First-principles data

When cubic CoGaV₆ (space group Pm3̄, No. 200) is calculated with DFT (r2SCAN), the G-modulus is 96 GPa and the Young's modulus is 250 GPa. As measured, KCl (Fm-3m) has a shear modulus of 9.3 GPa and a Young's modulus of 23 GPa (polycrystal, 298 K). When rock-salt KCl (space group Fm-3m) is calculated with DFT (r2SCAN), the G-modulus is 10 GPa and the Young's modulus is 26 GPa. We ran DFT (r2SCAN) on monoclinic NSe₁₅V₁₆ (space group Cm, No. 8) and found that its G-modulus is 48 GPa and its Young's modulus is 123 GPa. We ran DFT (r2SCAN) on tetragonal B₂Rh₅Sc₃ (space group P4/mbm, No. 127) and found that its G-modulus is 93 GPa and its Young's modulus is 239 GPa. We ran DFT (r2SCAN) on orthorhombic Au₃K₂Pb (space group Pmma, No. 51) and found that its G-modulus is 9 GPa and its Young's modulus is 24 GPa. We ran DFT (r2SCAN) on tetragonal ReTc₂Ti₃ (space group P4/mmm, No. 123) and found that its G-modulus is 76 GPa and its Young's modulus is 204 GPa. When Rb2SnI6 (space group Fm-3m) is calculated with DFT (r2SCAN), the G-modulus is 5 GPa and the Young's modulus is 14 GPa. When hexagonal CHf₂Si (space group P6₃/mmc, No. 194) is calculated with DFT (r2SCAN), the G-modulus is 114 GPa and the Young's modulus is 280 GPa. When rhombohedral Hf₄La₃NdO₁₄ (space group R3̄m, No. 166) is calculated with DFT (r2SCAN), the G-modulus is 96 GPa and the Young's modulus is 244 GPa. When tetragonal CdPd (space group P4/mmm, No. 123) is calculated with DFT (r2SCAN), the G-modulus is 46 GPa and the Young's modulus is 124 GPa. When monoclinic Rb₂Te₅ (space group C2/m, No. 12) is calculated with r2SCAN+rVV10, the G-modulus is 9 GPa and the Young's modulus is 24 GPa. When TiPdAu2 (space group Pmmn) is calculated with DFT (r2SCAN), the G-modulus is 60 GPa and the Young's modulus is 162 GPa.